Computed values

Formula & Space group & Case & Theory & Remark & Result \\
\hline
HfZrO4 & Pc & Au on Hf's site, net spin 1 μB at charge -4 and 0 μB at charge -5, in a metastable form at charge -4 & HSE & one charge is never the lowest (negative U); it has rearranged away from the named sites; an unsure charge correction & charge-state transition level (5−/4−) referenced to the VBM 3.67 eV; charge-state transition level (5−/4−) under the CBM 1.95 eV \\
post-reaction complex of the ligand exchange Sn(CH₃)₄ + BH₃ → SnH(CH₃)₃ + BH₂CH₃ in the gas phase & - & 2S+1 = 1 & r²SCAN-D4//ωB97X-D3(BJ) & not checked against measurements & relative enthalpy at 298 K (vs. separated reactants) -88.5 kJ mol⁻¹ \\
BSG dielectric containing four boron atoms per 15 silicon atoms (represented by Si₃₀B₈O₇₂) & - & reaction Si-O + H2 → Si-H + H-O of one molecule with one Si-O bond, at one 1.63 Å bond picked for a low transition state and for a low product, with the attacked Si bonded to 4 O, and the leaving O to 1 B and 1 Si at an angle of 137° to the bond & transition-state theory on r²SCAN+rVV10 & not checked against measurements; the glass is a bond-switching model; no tunnelling or back reaction & log10 of the pre-exponential factor in s⁻¹ at 25 °C, including the zero-point contribution 12.3; log10 of the rate constant in s⁻¹ from the pre-reaction complex at 400 °C -3.2; log10 of the reaction rate per bond in s⁻¹ at 400 °C, in equilibrium with the gas at 1 bar -9.5; log10 of the pre-exponential factor in s⁻¹ at 400 °C, including the zero-point contribution 12.0; log10 of the rate constant in s⁻¹ from the pre-reaction complex at 900 °C 3.1; log10 of the reaction rate per bond in s⁻¹ at 900 °C, in equilibrium with the gas at 1 bar -2.6 \\
amorphous indium-gallium oxide (1:1 In:Ga) & - & O atom (neighbours Ga at 1.84 Å (which has 3 O), Ga at 1.87 Å (5 O), In at 2.18 Å (5 O); 3.15 Å from the defect) at an O vacancy holding one H (charge 0; as H on metal; the missing O was bonded to 1 In and 2 Ga; nearest metals Ga at 1.8 Å, In at 2.1 Å, Ga at 2.8 Å, In at 3.5 Å and Ga at 3.7 Å) & r²SCAN & a learned potential made the glass; it may ionize in a larger cell; this form is never the stable one in HSE06 & atomic s spin population ρs in the PAW sphere 0.006 electrons; p-orbital spin population in the atom's PAW sphere 0.051 electrons \\
gaseous Mo(CO)5(SMe2) & - & name: pentacarbonyl(dimethyl sulfide)molybdenum & binary-encounter-Bethe (BEB) theory on G0W0 levels//ωB97X-D3(BJ) & not checked against measurements & total ionisation cross section σ_ion for 8 eV electrons 0.203 Å²; total ionisation cross section σ_ion for 10 eV electrons 1.40 Å²; total ionisation cross section σ_ion for 12 eV electrons 2.74 Å²; total ionisation cross section σ_ion for 15 eV electrons 4.97 Å²; total ionisation cross section σ_ion for 20 eV electrons 11.3 Å²; total ionisation cross section σ_ion for 30 eV electrons 21.0 Å² \\
Si dangling bond backed by two Si and one Ge near the SiO₂/Si₀.₅Ge₀.₅(001) interface, with the Si₀.₅Ge₀.₅ strained to Si & - & 0.8 Å into the Si0.5Ge0.5 from interface 2, total charge +1, reaction: Si-H + H in a bond of the channel → bare Si + H2 & r²SCAN & one path at one site in one model; the reactants have a lower arrangement; the same calculation in HSE06 missed its lab check & reactant-state energy relative to the separated neutral dangling bond, H₂ gas molecule and hole at the top of the Si₀.₅Ge₀.₅ valence band 0.33 eV \\
O₂ as a molecular interstitial in an amorphous oxide with cation composition Ga:Zn = 1:1 & - & located by a void, where at net charge 0 it sits as triplet molecular O₂, one end forming a 2.33 Å Zn–O bond and the other O free of metal bonds, electron chemical potential at the CBM, referred to gaseous O₂ & HISS & a learned potential made the glass; not checked against measurements, and a related check on crystals missed; without dispersion; one site in one model & E_f (q = 0) 0.74 eV; E_f (q = -1) -1.24 eV \\
Ti & P63/mmc & Rh migration by the vacancy mechanism, on Ti's site, paired with a vacancy of Ti & optB86b-vdW on r²SCAN geometries & not checked against measurements; a lower path may be missing & migration energy for three-dimensional diffusion 0.67 eV; highest saddle-point energy for solute jumps, relative to the most stable solute–vacancy pair 0.67 eV \\
ligand-exchange pathway from TaH₃I₂ + BH₃ to TaH₄I + BH₂I in the gas phase & - & - & collision-limit rate theory on CCSD(T)//ωB97X-D3(BJ) & not checked against measurements; no saddle was found, and the real rate may be far lower; the pair may be trapped as a complex & upper bound on log10(k∞/cm³ molecule⁻¹ s⁻¹) at 100 °C -27.2; upper bound on log10(k∞/cm³ molecule⁻¹ s⁻¹) at 200 °C -23.2; upper bound on log10(k∞/cm³ molecule⁻¹ s⁻¹) at 300 °C -20.6; upper bound on log10(k∞/cm³ molecule⁻¹ s⁻¹) at 400 °C -18.7 \\
a bilayer of GaSe-type Ga2SSe (S-Ga-Ga-Se from the bottom) on GaS with its upper layer shifted 7/12 of the cell's long diagonal from AbbA AccA stacking & - & sites lettered from the bottom, anions in capitals, strained to a common lattice, AbbA BaaB is at 1/3 & r²SCAN+rVV10 & not checked against measurements & energy referenced to the AbbA BaaB stacking configuration 10.13 meV per unit cell; interlayer spacing d (between the facing atomic planes) 3.241 Å; electrostatic potential jump from the vacuum below to the vacuum above 214.5 mV \\
monoclinic ZrO2 & P21/c & P on O's site, on the 4e site with 3 Zr + 1 O neighbours at a mean 2.21 Å & r²SCAN & - & r_min(P–O), charge state q = +7 1.58 Å; off-center distance of the P dopant, charge state +7 2.31 Å \\
gaseous ScCp2H⁺ & - & doublet, rearranged, cation of: bis(cyclopentadienyl)hydridoscandium & ωB97X-D3(BJ) & - & stockholder (Hirshfeld) charge on Sc 0.55 e; Hirshfeld spin population on the Sc atom 0.43 \\
β-Si₃N₄(0001) surface with 6.0 NH₂/nm² and 6.0 NH/nm² & - & reaction N-H* + As(NMe2)3 → N-As(NMe2)2* + HNMe2 (first ligand exchange), slab area 1.50 nm² per cell & r²SCAN+rVV10 & - & energy of the slab's highest occupied state with respect to vacuum after reaction and desorption of any gaseous byproduct -4.41 eV; post-reaction slab LUMO (vs. vacuum, any volatile product removed) -0.67 eV; Δμz per cell (z outward, surface after the step minus surface before, any gaseous product removed) -0.13 e Å \\
AlAs & F-43m & Cu on Al's site at the As core of the 30° Shockley partial, Burgers vector 1/6⟨112⟩, line along ⟨110⟩, glide plane (111), core structure: glide set, with its core atoms paired along the line, one defect per 16.1 Å of line & HSE06 on r²SCAN geometries & not checked against measurements; includes the potential of a charged line, which depends on the cell & core-site defect level (-1/-2) above bulk Ev 1.21 eV \\
In₂O₃ (amorphous) & - & O atom (neighbours In at 2.04 Å (which has 4 O), In at 2.10 Å (5 O), In at 2.10 Å (6 O); 2.86 Å from the defect) at an O vacancy holding one H (charge +1; as H on metal; the missing O was bonded to 4 In; nearest metals In at 2.0 Å, In at 2.3 Å, In at 2.4 Å, In at 2.8 Å and In at 4.0 Å) & r²SCAN & such values missed their lab check; a learned potential made the glass; the sign means little, as η is near 1 & NQCC C_Q for ¹⁷O -4.60 MHz; quadrupolar asymmetry 0.93 \\
amorphous In-Ga-Zn oxide (In:Ga:Zn = 1:3:6) & - & Ga atom (neighbours O at 1.87, 1.89, 1.95 and 2.00 Å; nearest metal Ga at 2.68 Å; 3.56 Å from the defect) at an O vacancy holding one H (charge 0; as H on metal; the missing O was bonded to 1 Ga and 3 Zn; nearest metals Zn at 1.5 Å, Ga at 2.0 Å, Zn at 2.5 Å, Ga at 3.1 Å and Zn at 3.1 Å) & r²SCAN & a learned potential made the glass; this form is never the stable one in HSE06 & atomic s spin population ρs in the PAW sphere 0.018 electrons; p-orbital spin population in the atom's PAW sphere 0.036 electrons; d contribution to the atomic spin moment inside the PAW sphere 0.018 electrons \\
amorphous In-Ga oxide (In:Ga = 1:5) & - & O atom (bonded to 2 In and 2 Ga; 2.31 Å from the defect) at interstitial H (charge +1; as a hydroxyl; nearest metals Ga at 2.5 Å, In at 2.6 Å, Ga at 2.6 Å, In at 2.6 Å and Ga at 2.7 Å) & r²SCAN & such values missed their lab check; a learned potential made the glass & NQCC C_Q for ¹⁷O 2.64 MHz; quadrupolar asymmetry 0.71 \\
wurtzite gallium nitride & - & lithium replacing gallium paired with tin replacing gallium, charge 0, spin 1/2, about C1 symmetry, nucleus: Ga with 4 N at 1.93 to 1.95 Å, 1.94 Å from the atom with the most spin & PBEsol on HSE06 geometries & the isotropic part lacks core polarization & ⁶⁹Ga isotropic hyperfine coupling -73.2 MHz; b(⁶⁹Ga) (axial hf term, A∥ = a + 2b) -1.65 MHz \\
a-SiO₂ (4.1 OH/nm²) & - & C atom (in C2H5OSi; bonded to 2 H, O and C) of the adsorbed product of the step O-H* + (O)2Si(OEt)2* → (O)3Si(OEt)* + EtOH (earlier: Si(OEt)4 binds at O-H and loses OEt as EtOH, then the grafted group loses OEt as EtOH to another O-H), surface coverage 0.69 nm⁻² & PBEsol ΔSCF on r²SCAN+rVV10 geometries & its lab check passed, but had no case like this; one small patch, and a learned potential made the glass; the surface is metastable, as it has a lower form; the product may have lower forms & C 1s BE (vs. E_vac of the adsorbate-free surface, one-point calibration to experiment) 291.95 eV \\
reaction tmm* → CH2CCH2* + CH2* on Hf/N-terminated HfN(100) & - & tmm: trimethylenemethane & r²SCAN+rVV10//rev-vdW-DF2 & not checked against measurements & ΔE_rxn (species adsorbed separately) 1.23 eV \\
post-reactive complex in the gas-phase reaction of NbH₃Cl₂ with H₂ to give NbH₄Cl and HCl & - & 2S+1 = 1 & PW6B95-D3(BJ)//ωB97X-D3(BJ) & not checked against measurements & relative enthalpy at 298 K (vs. separated reactants) 154.4 kJ mol⁻¹ \\
clean rutile TiO₂(110) slab & - & ordered monolayer of the phosphonic acid C12H11O3P (R-PO(OH)2 → RPO3H* + H*, R = biphenyl-4-yl, H* on a surface anion), 3.49 molecules per square nanometre, with 2 in the computational cell & rev-vdW-DF2 & this kind of calculation missed its lab check; sensitive to the slab's thickness; such changes were mostly too negative; protons moved, so the layer isn't quite the equation's product & vacuum level shift ΔE_vac on coating, excluding band bending -1.79 eV \\
otherwise clean GaSb(110) & - & reaction C2H5* → H* + C2H4(g) (β-hydride elimination; the group's β H atom goes to a surface Sb atom that is three or more bonds from its site) at two bonded surface atoms (Ga-C2H5 and bare Sb), 1.58 nm² cell & HSE06-D3(BJ)//r²SCAN+rVV10 & not checked against measurements & energy barrier of the reverse surface reaction, from adsorbed products 0.08 eV \\
θ-Al2O3 & C2/m & Fe migration by the interstitial mechanism, path: the lowest for long-range travel along one line, charge +3 & r²SCAN & not checked against measurements & migration barrier 0.64 eV \\
wurtzite aluminum nitride & - & carbon replacing nitrogen paired with carbon replacing nitrogen, ground-state configuration in each charge state & r²SCAN & not checked against measurements & lowest eigenvalue of the elastic dipole tensor in charge state 0 (positive for lattice expansion) -5.4 eV; middle principal value of the elastic dipole tensor Pij at q = 0 (positive = expands the crystal) 13.7 eV; elastic dipole tensor, max. principal value (q = 0, > 0 for expansion) 17.4 eV \\
bare W(110) surface & - & C atom (in C5H13O2Si; bonded to 3 H and C) of reacted Si(nPr)(OMe)3 (split into C5H13O2Si (on W) and CH3O (on W)), surface coverage 0.67 nm⁻² & RPBE ΔSCF on r²SCAN+rVV10 geometries & its lab check passed, but had no case like this; other products may be lower; the hole is probably overscreened in this small cell; a charge-transfer final state, so the main line may lie higher & EB(C 1s) (EF = 0, calibrated to one experimental line) 285.46 eV \\
one Cs atom on a substrate-free GaS single layer with an isolated S vacancy in the uppermost S plane & - & in its adsorbed configuration, reached from the upper face & r²SCAN+rVV10 & - & Bader charge on the Cs atom 0.88 e; m_Hirshfeld(Cs) 0.02 Bohr magnetons; spin moment of the whole cell (N↑ − N↓) 1 Bohr magnetons; minimum Cs–S distance 3.64 Å; minimum Cs–Ga distance 3.79 Å \\
amorphous InGaZnO4 & - & O atom (bonded to 2 In and 1 Zn; 3.73 Å from the defect) at an O vacancy holding one H (charge -1; as H on metal; the missing O was bonded to 3 In and 1 Zn; nearest metals In at 2.1 Å, In at 2.1 Å, In at 2.4 Å, Zn at 2.4 Å and Zn at 3.0 Å) & LAK on r²SCAN geometries & such values missed their lab check; a learned potential made the glass; it may ionize in a larger cell; metals trap two of the electrons, and in HSE06 such forms are almost never as stable as charge +1 & NQCC C_Q for ¹⁷O 4.48 MHz \\
SiH₂Cl₂* → SiHCl₂* + H* on a CoSi(100) slab (Co/Si-terminated) with a preadsorbed EtCp coverage of 1.9 nm⁻² & - & cell cross-section 1.56 nm^2 & RPBE//rev-vdW-DF2 & the clean surface's value is doubtful; the clean surface's cell may differ in width & transition-state energy relative to that on the clean surface, both referenced to the gas phase 0.17 eV \\
clean Si(001)-2×1 & - & band of the Si-C stretch of CH3 bonded to Si (one mode per cell) at the reacting site after the step SiH3CH3(g) → SiH2CH3* + H* (at the two atoms of one dimer (bare Si and bare Ge)), 2.4 nm² cell & GGA-PBEsol & not checked against measurements; the product may have lower forms & IR intensity per cell with the field normal to the surface 10 km/mol \\
amorphous 1:2:1 indium-gallium-zinc oxide & - & O atom (bonded to 2 In and 1 Ga at 1.83 to 2.12 Å), melt-quench model no. 7, without defects & HSE06 on r²SCAN geometries & such values missed their lab check; a learned potential made the glass & NQCC C_Q for ¹⁷O 5.33 MHz \\
(-111) surface of HfF₄ & - & reaction Hf(OCH3)* + F* + CH3OH(g) → Hf(OCH3)2* + HF(g) at a top Hf atom (originally bonded to 6 F), 1.78 nm^2 surface supercell & rev-vdW-DF2//r²SCAN+rVV10 & not checked against measurements; a state may be metastable & ΔE of ligand uptake 0.23 eV \\